Al-doped GaAs (F-43m, 3.4×10²⁰ cm⁻³, 1.56% of Ga sites substituted), periodic neutral impurities, r2SCAN lattice of the undoped host, spin-orbit coupling neglected by LAK on r2SCAN geometries (remark: not checked against measurements) => energy of the conduction valley at L relative to the band edge (undoped host) 0.271 eV, change on doping in the energy of the conduction valley at L relative to the band edge -0.007 eV
Te-doped AlSb (F-43m, 2.7×10²⁰ cm⁻³, 1.56% of Sb sites substituted), periodic dopant array, charge state q = 0, cell fixed to the undoped r2SCAN+rVV10 lattice, no SOC by r²SCAN (remark: not checked against measurements) => energy of the conduction valley at L relative to the band edge (undoped host) 0.229 eV, change on doping in the energy of the conduction valley at L relative to the band edge -0.005 eV, energy of the conduction valley at Γ relative to the band edge (undoped host) 0.626 eV, change on doping in the energy of the conduction valley at Γ relative to the band edge 0.012 eV